First-principles data

According to r2SCAN+rVV10, a (310)-oriented PbTi2O6 surface (space group Pbcn, #60) has a γ_surf of 1.29 J m-2. At the r²SCAN level, HfTaN3 (space group Pnma, #62) shows a cell volume per atom of 10.5 Å³/atom. According to r²SCAN, Nb15CdB16 (space group Cmm2) has a crystallographic density Dx of 7.58 g/cc, an E_hull (compound itself excluded from the hull) of 105 meV/atom, a cohesive energy of the solid of 6.86 eV per atom and a Fermi-level density of states of 0.27 per eV per atom. At the HSE level, InNb3O9 (space group P2_1, #4) shows a calculated direct band gap of 4.42 eV and a calculated energy gap including spin-orbit interaction of 4.29 eV. At the r2SCAN+rVV10 level, Ca6Mg2Cd (space group P-62m, #189) shows a crystallographic density Dx of 2.11 g/cc, an E_hull (compound itself excluded from the hull) of 30 meV/atom, a cohesive energy of the solid of 2.12 eV per atom and a Fermi-level density of states of 0.87 per eV per atom. At the the study of a defect in HSE06 (with r2SCAN+rVV10's lattice and size correction) level, Nb replacing Hf in 1T-hafnium disulphide (space group P-3m1, #164) shows a HSE06 donor charge transition level below the conduction band minimum of 0.92 eV, an acceptor transition level of the defect above the valence band maximum (HSE06) of 1.44 eV and a HSE06 ionization energy of the deepest defect level, measured from the nearer band edge of 0.92 eV. At the GGA-PBEsol level, a (102)-oriented LaNi2P2 surface (space group I4/mmm, #139) (spin-restricted) shows a work function φ of 3.92 eV. At the r2SCAN+U with 0 eV on W level, inverse trirutile Cr2WO6 (space group P4_2/mnm, #136) (element: O, u: W 0) shows a surface V_O formation energy of 2.79 eV. According to r²SCAN, Gd2SCl4 (space group C2/c, #15) has a cell volume per atom of 23.9 Å³/atom. At the r2SCAN+rVV10 level, a (310)-oriented Mg4VO5 surface (space group I4/m, #87) shows a γ_surf of 1.35 J m-2. According to HSE, Mg7In8CrF40 (space group P-1, #2) has a calculated bandgap energy of 1.96 eV. At the RPBE level, a (100)-oriented Co21B6Sb2 surface (space group Fm-3m, #225) (slab: large) shows a RPBE ΔE_ads(*S) of -2.726 eV. According to r²SCAN, a (101)-oriented Ag2GaBS4 surface (space group I-4, #82) has a γ_surf of 0.36 J m-2. At the G0W0 with spin-orbit coupling level, Ga4SnO8 (space group C2/m) shows a calculated bandgap energy of 4.73 eV. At the HSE level, SnSe3 (space group P2_1/m, #11) shows a calculated direct band gap of 0.36 eV and a calculated energy gap including spin-orbit interaction of 0.22 eV. According to r2SCAN+U, Ba16Co15RhO48 (space group P-1, #2) has a cell volume per atom of 13.4 Å³/atom. Experiment gives Ge3As2Te6 (R-3m) a density of 6.29 g/cm³ (trigonal, X-ray density). At the vdW-DF-cx level, Ge3As2Te6 (space group R-3m, #166) shows a crystallographic density Dx of 6.41 g/cc and an E_hull (compound itself excluded from the hull) of 6 meV/atom. At the HSE level, Li2Zr4O9 (space group P-3c1, #165) shows a cell volume per atom of 12.1 Å³/atom. According to r²SCAN, a (11-20)-oriented Zr5ZnSn3 surface (space group P6_3/mcm, #193) has a work function φ of 4.18 eV. At the r²SCAN level, a (001)-oriented Y2Cu2Zn surface (space group Immm, #71) shows a ΔE_ads of undissociated H2O at the r²SCAN level of -1.00 eV. At the r2SCAN+rVV10 level, the (010) surface of Ag3AsS4 (space group Pmn21) (atoms: as cut) shows a semilocal IP of 5.49 eV and an EA (semi-local DFT) of 4.54 eV. According to PBE0, Y3IrO6 (space group R-3) has a magnetization M of 0.00 Bohr magnetons per atom. According to r²SCAN, Zn3BeSe4 (space group I-42m) has a cell volume per atom of 21.2 Å³/atom. According to HSE, praseodymium dititanate (Pr2Ti2O7) (space group Fd-3m, #227) (remark: 4f levels left out) has a calculated direct band gap of 4.49 eV.